Simulation summary

r²SCAN+U run on LiNbO3-type manganese metastannate finished: maximum local magnetic moment = 4.18 μ_B, magnetization = 0.00 T, energy change from FM to the most stable non-FM ordering = -17 meV per magnetic atom
r²SCAN run on monoclinic aluminum niobate [#12] finished: density = 4.31 g cm⁻³, E_hull (compound itself excluded from the hull) = 51 meV per atom, atomization energy per atom = 6.60 eV per atom
r²SCAN run on Cr2Rh5 [C2/c] finished: modulus of elasticity in shear = 110 GPa, elastic modulus (E) = 284 GPa
r²SCAN+rVV10 run on Nb3Se2 [#139] finished: bulk modulus B0 = 76 GPa
r²SCAN+rVV10 run on MgAs2 [#98] finished: modulus of elasticity in shear = 20 GPa, elastic modulus (E) = 52 GPa
r²SCAN run on SrNiH3 [#221] (remark: the crystal is unstable) finished: ΔE for H2 release = 0.60 eV per molecule
r²SCAN+rVV10 run on diamond (carbon), (211) face finished: surface energy γ = 5.37 J/m^2 [experiment: C (diamond, Fd-3m): surface energy 5 J/m² (freshly cleaved, rounded value)]
r²SCAN+rVV10 run on HgCd4S5 [#82] finished: atomic volume = 25.1 Å^3/atom
HSE run on MgVO3 [#63] finished: computed smallest valence-to-conduction band separation at the same k-point = 4.14 eV
r²SCAN run on NaAgAl2Se4 [#82] finished: modulus of elasticity in shear = 14 GPa, elastic modulus (E) = 38 GPa
r²SCAN run on ScCuSi [#189] finished: ΔEf = -0.70 eV per atom
derived from the RPA on the volume (on r²SCAN's orbitals) run on Fe7Ni5 [Cmmm] finished: RPA mass density = 8.06 g cm⁻³